α-cristobalite SiO2(101) with 4.9 Q3 silanols (single Si-OH) per nm², reaction O-Ni(iPr-amd)* + H2O + H2O → O-Ni(OH)* + HiPr-amd + H2O (co-reactant's ligand exchange; following O-H* + Ni(iPr-amd)2 → O-Ni(iPr-amd)* + HiPr-amd; the grafted Ni is bonded to one O and one OH of the surface; iPr-amd = N,N'-diisopropylacetamidinato), 1.63 nm² supercell | r²SCAN+rVV10 (remark: this method missed its lab check on barriers; a higher saddle may lie on the way; a spin crossing wasn't calculated; the reference surface isn't in its lowest form; the reference surface relaxed to a lower form) | ΔE‡ (from the adsorbed state) 0.74 eV | saddle-point energy relative to the separated reactants -1.07 eV | reverse activation barrier measured from the adsorbed final state 0.37 eV | overall kinetic barrier for reaction and desorption (largest cumulative climb between any state and a later one) 2.46 eV